Simulation summary

beta-InSe (P63/mmc); r2SCAN+rVV10; lattice thermal conductivity in its best direction at 300 K by the Boltzmann equation in r2SCAN 12.07 W/(m K)
X1-erbium monosilicate; DFT (r2SCAN); lattice thermal conductivity in its best direction at 300 K by the Boltzmann equation in r2SCAN 3.25 W/(m K)
DySCl (P21/c, no. 14); r2SCAN+rVV10; lattice thermal conductivity in its best direction at 300 K by the Boltzmann equation in r2SCAN 3.41 W/(m K)
YIn3N4 (Cm, no. 8); DFT (r2SCAN); lattice thermal conductivity in its best direction at 300 K by the Boltzmann equation in r2SCAN 52.46 W/(m K)
MgAlBO4 (Pnma); r2SCAN+rVV10; lattice thermal conductivity in its best direction at 300 K by the Boltzmann equation in r2SCAN 25.02 W/(m K)
ZnBeTe2 (I-42d), temperature: 300; DFT (r2SCAN); lattice thermal conductivity in its best direction at 300 K by the Boltzmann equation in r2SCAN 16.28 W/(m K); mean lattice thermal conductivity with one isotope of each element at 300 K by the Boltzmann equation in r2SCAN 16.86 W/(m K); share of the heat-carrying phonons' scattering that is by four-phonon collisions at 300 K by the Boltzmann equation in r2SCAN 9.4 %; free path beyond which half of the heat is carried at 300 K by the Boltzmann equation in r2SCAN 184.4 nm; lattice thermal conductivity along a at 300 K by the Boltzmann equation in r2SCAN 16.28 W/(m K); lattice thermal conductivity along b at 300 K by the Boltzmann equation in r2SCAN 16.28 W/(m K)
chalcopyrite BeSiAs2 (I-42d, no. 122); DFT (r2SCAN); lattice thermal conductivity in its best direction at 300 K by the Boltzmann equation in r2SCAN 124.73 W/(m K)
MgSn2O3 (Cmcm, no. 63); r2SCAN+rVV10; lattice thermal conductivity in its best direction at 300 K by the Boltzmann equation in r2SCAN 11.77 W/(m K)
In2AlAs3 (I-4m2, no. 119); r2SCAN+rVV10; lattice thermal conductivity in its best direction at 300 K by the Boltzmann equation in r2SCAN 20.22 W/(m K)
Mg2SnGeAs4 (I-4, no. 82); r2SCAN+rVV10; lattice thermal conductivity in its best direction at 300 K by the Boltzmann equation in r2SCAN 13.20 W/(m K); rise in the lattice thermal conductivity in r2SCAN with dispersion forces at 300 K with one isotope of each element 2.19 %
ordered In0.2Al0.8Sb (Imm2, no. 44); r2SCAN+rVV10; lattice thermal conductivity in its best direction at 300 K by the Boltzmann equation in r2SCAN 23.66 W/(m K)
perovskite cadmium hafnate; DFT (r2SCAN); lattice thermal conductivity in its best direction at 300 K by the Boltzmann equation in r2SCAN 3.73 W/(m K)